Simulation summary

| compound | system | method | remark | result |
|---|---|---|---|---|
| amorphous In-Ga-Zn-O (In:Ga:Zn = 1:3:6) | O atom (bonded to 2 Ga and 2 Zn; 2.60 Å from the defect) at an O vacancy holding two H (charge +2; as one H on metal and a hydroxyl; the missing O was bonded to 1 Ga and 3 Zn; nearest metals Ga at 1.7 Å, Zn at 2.0 Å, Zn at 2.1 Å, Zn at 2.4 Å and Ga at 3.3 Å) | LAK on r2SCAN geometries | such values missed their lab check; a learned potential made the glass; includes a lasting rearrangement of the glass; the sign means little, as η is near 1 | C_Q (e²qQ/h) of ¹⁷O -2.71 MHz |
| amorphous In-Ga-Zn-O (In:Ga:Zn = 10:1:1) | O atom (bonded to 3 In and 1 Ga at 1.89 to 2.22 Å), defect-free, quenched sample 1 | HSE06 on r2SCAN geometries | such values missed their lab check; a learned potential made the glass | C_Q (e²qQ/h) of ¹⁷O -1.82 MHz |
| amorphous In-Ga-Zn-O (In:Ga:Zn = 4:1:1) | O atom (bonded to 3 In; 2.56 Å from the defect) at interstitial H (charge -1; as a hydroxyl; nearest metals In at 2.4 Å, In at 2.5 Å, In at 2.8 Å, In at 2.9 Å and In at 2.9 Å) | DFT (r2SCAN) | such values missed their lab check; a learned potential made the glass; it may ionize in a larger cell; metals trap two of the electrons, and in HSE06 such forms are almost never as stable as charge +1; includes a lasting rearrangement of the glass | C_Q (e²qQ/h) of ¹⁷O 4.46 MHz; quadrupole asymmetry parameter η 0.66 |
| amorphous form of InGaZnO₄ | O atom (bonded to 1 In and 2 Ga; 2.76 Å from the defect) at interstitial H (charge -1; as H on metal; nearest metals Zn at 1.7 Å, In at 1.8 Å, Ga at 2.9 Å, Zn at 3.0 Å and In at 3.2 Å) | LAK on r2SCAN geometries | such values missed their lab check; a learned potential made the glass; usually not the lowest form at this charge; includes a lasting rearrangement of the glass | C_Q (e²qQ/h) of ¹⁷O 3.66 MHz |
| amorphous In2O3 | O atom (bonded to 4 In; 2.68 Å from the defect) at an O vacancy holding one H (charge +1; as H on metal; the missing O was bonded to 4 In; nearest metals In at 1.9 Å, In at 2.2 Å, In at 2.3 Å, In at 2.5 Å and In at 3.7 Å) | HSE06 on r2SCAN geometries | such values missed their lab check; a learned potential made the glass | C_Q (e²qQ/h) of ¹⁷O 3.33 MHz |
| amorphous Ga-Zn oxide (Ga:Zn = 1:2) | O atom (bonded to 2 Ga and 2 Zn; 3.71 Å from the defect) at an O vacancy (charge +2; the missing O was bonded to 1 Ga and 2 Zn; nearest metals Zn at 2.5 Å, Zn at 2.5 Å, Ga at 2.9 Å, Ga at 3.1 Å and Ga at 3.4 Å) | LAK on r2SCAN geometries | such values missed their lab check; a learned potential made the glass; includes a lasting rearrangement of the glass; the sign means little, as η is near 1 | C_Q (e²qQ/h) of ¹⁷O 2.66 MHz |
| amorphous In-Zn oxide (In:Zn = 1:2) | O atom (bonded to 3 In and 1 Zn; 3.60 Å from the defect) at an O vacancy (charge +2; the missing O was bonded to 4 In; nearest metals In at 2.4 Å, In at 2.4 Å, In at 2.5 Å, In at 2.7 Å and Zn at 3.0 Å) | HSE06 on r2SCAN geometries | such values missed their lab check; a learned potential made the glass; the structure isn't a minimum in HSE06 | C_Q (e²qQ/h) of ¹⁷O 2.95 MHz |
| amorphous In-Ga-Zn-O (In:Ga:Zn = 1:1:4) | O atom (bonded to 2 In and 2 Zn; 3.17 Å from the defect) at an O vacancy holding one H (charge +1; as H on metal; the missing O was bonded to 1 In and 2 Zn; nearest metals Zn at 1.8 Å, In at 2.0 Å, Zn at 3.0 Å, Zn at 3.1 Å and Ga at 3.1 Å) | LAK on r2SCAN geometries | such values missed their lab check; a learned potential made the glass | C_Q (e²qQ/h) of ¹⁷O 2.20 MHz |
| a-InGaO (In:Ga = 1:5) | O atom (bonded to 1 In and 2 Ga at 1.84 to 2.07 Å) (the higher in coupling of 2 such), defect-free, quenched sample 1 | DFT (r2SCAN) | such values missed their lab check; a learned potential made the glass | C_Q (e²qQ/h) of ¹⁷O 5.43 MHz; quadrupole asymmetry parameter η 0.84 |
| amorphous In-Ga-Zn-O (In:Ga:Zn = 1:3:2) | O atom (bonded to 1 In, 1 Ga and 1 Zn at 1.82 to 2.07 Å), defect-free, quenched sample 7 | LAK on r2SCAN geometries | such values missed their lab check; a learned potential made the glass; the sign means little, as η is near 1 | C_Q (e²qQ/h) of ¹⁷O 3.63 MHz |
| amorphous In-Ga-Zn-O (In:Ga:Zn = 2:1:3) | O atom (bonded to 1 In and 3 Zn; 3.58 Å from the defect) at interstitial H (charge -1; as a hydroxyl; nearest metals Ga at 2.4 Å, Zn at 2.5 Å, Zn at 2.5 Å, In at 2.5 Å and Zn at 2.6 Å) | DFT (r2SCAN) | such values missed their lab check; a learned potential made the glass; it may ionize in a larger cell; metals trap two of the electrons, and in HSE06 such forms are almost never as stable as charge +1; includes a lasting rearrangement of the glass | C_Q (e²qQ/h) of ¹⁷O -2.36 MHz; quadrupole asymmetry parameter η 0.82 |
| a-InZnO (In:Zn = 1:1) | O atom (bonded to 3 In and 1 Zn; 2.90 Å from the defect) at an O vacancy holding two H (charge +2; as one H on metal and a hydroxyl; the missing O was bonded to 3 In and 1 Zn; nearest metals Zn at 1.9 Å, In at 2.2 Å, In at 2.2 Å, In at 2.7 Å and Zn at 3.3 Å) | DFT (r2SCAN) | such values missed their lab check; a learned potential made the glass; the structure isn't a minimum in HSE06 | C_Q (e²qQ/h) of ¹⁷O 3.74 MHz; quadrupole asymmetry parameter η 0.42 |
| amorphous form of Ga₂O₃ | O atom (bonded to 3 Ga; 3.27 Å from the defect) (the higher in coupling of 2 such) at interstitial H (charge +1; as a hydroxyl; nearest metals Ga at 2.4 Å, Ga at 2.5 Å, Ga at 2.6 Å, Ga at 2.7 Å and Ga at 3.2 Å) | HSE06 on r2SCAN geometries | such values missed their lab check; a learned potential made the glass | C_Q (e²qQ/h) of ¹⁷O 5.06 MHz |
| amorphous In-Ga-Zn-O (In:Ga:Zn = 3:1:2) | O atom (bonded to 1 In and 2 Ga at 1.84 to 2.12 Å), defect-free, quenched sample 6 | LAK on r2SCAN geometries | such values missed their lab check; a learned potential made the glass | C_Q (e²qQ/h) of ¹⁷O 4.83 MHz |